First-principles data

## NpU2Na3S6 in C2/m, monoclinic
r2SCAN results
states at the Fermi level per eV per atom of its element (U 6d): 0.12
states at the Fermi level per eV per atom of its element (U 5f): 0.25
states at the Fermi level per eV per atom of its element (Np 6d): 0.10
states at the Fermi level per eV per atom of its element (Np 5f): 0.025
states at the Fermi level per eV per atom of its element (S 3p): 0.020

## C5H4O2N4 in P-1, triclinic
r2SCAN+rVV10 results
bulk over shear modulus: 1.87
longitudinal sound speed: 4.45 km/s
transverse sound speed: 2.49 km/s
mean sound speed: 2.77 km/s
Debye temperature: 394 K
minimum lattice thermal conductivity: 1.2 W/(m K)

## Au2NiTi in Pmmn, orthorhombic
r2SCAN results
mean Bader charge (Ti): 1.56 e
mean Bader charge (Ni): -0.13 e
mean Bader charge (Au): -0.72 e

## PtCoS4 in P2/m, monoclinic
r2SCAN+rVV10 results
permittivity at 633 nm (ε1): 11
permittivity at 633 nm (ε2): 13